First-principles data

- Cu5AgBe4 in P4/m, spin-orbit: if heavy: isotropic Eliashberg theory in r2SCAN T<sub>c</sub> from the isotropic Eliashberg equations using r2SCAN with any SOC correction applied 0.2 K
- Fe<sub>4</sub>RuSi<sub>5</sub> in R-3m, spin-orbit: if heavy: isotropic Eliashberg theory in r2SCAN T<sub>c</sub> from the isotropic Eliashberg equations using r2SCAN with any SOC correction applied 0.0 K
- Sc4S3 in Cmmm: isotropic Eliashberg theory in r2SCAN T<sub>c</sub> from the isotropic Eliashberg equations using r2SCAN with any SOC correction applied 0.1 K
- TiV<sub>4</sub>C<sub>4</sub> in C2/m, spin-orbit: if heavy: isotropic Eliashberg theory in r2SCAN T<sub>c</sub> from the isotropic Eliashberg equations using r2SCAN with any SOC correction applied 0.0 K
- Sc8CO7 in Fm-3m, spin-orbit: if heavy: isotropic Eliashberg theory in r2SCAN T<sub>c</sub> from the isotropic Eliashberg equations using r2SCAN with any SOC correction applied 5.8 K
- orthorhombic PdGe: isotropic Eliashberg theory in r2SCAN T<sub>c</sub> from the isotropic Eliashberg equations using r2SCAN with any SOC correction applied 0.0 K
- Li4RhH4 in I4/m, spin-orbit: if heavy: isotropic Eliashberg theory in r2SCAN T<sub>c</sub> from the isotropic Eliashberg equations using r2SCAN with any SOC correction applied 0.0 K
- orthorhombic RuB<sub>2</sub>, spin-orbit: if heavy: isotropic Eliashberg theory in r2SCAN T<sub>c</sub> from the isotropic Eliashberg equations using r2SCAN with any SOC correction applied 0.5 K